First-principles data

OH-terminated amorphous MoO3 (4.1 groups/nm², a model for natively oxidized Mo) relative to OH-terminated amorphous SiO2 (4.1 groups/nm²), initial uptake of (1-ethyl-1,4-cyclohexadiene)(ethylbenzene)ruthenium with no inhibitor, precursor at 10 Pa
functional: transition-state theory on HSE06-D3(BJ)//r2SCAN+rVV10 (no better than guessing on published processes)
remark: r2SCAN+rVV10 missed its lab check on sticking probabilities; first steps on ideal surfaces, not a film's selectivity; one patch of a glass that a learned potential made; the limits are for a further step that takes 1 s or no time; the reference surface relaxed to a lower form; the slab has a lower form; this approach missed its lab check on selectivity; uptake on SiO2 is rough; uptake on oxidised Mo may be too high
lower limit of log10 of the uptake rate on oxidised Mo over that on SiO2 (150 °C): 0.0
lower limit of log10 of the uptake rate on oxidised Mo over that on SiO2 (250 °C): 0.2
lower limit of log10 of the uptake rate on oxidised Mo over that on SiO2 (350 °C): 0.9
upper limit of log10 of the uptake rate on oxidised Mo over that on SiO2 (150 °C): 5.1
upper limit of log10 of the uptake rate on oxidised Mo over that on SiO2 (250 °C): 8.1
upper limit of log10 of the uptake rate on oxidised Mo over that on SiO2 (350 °C): 8.9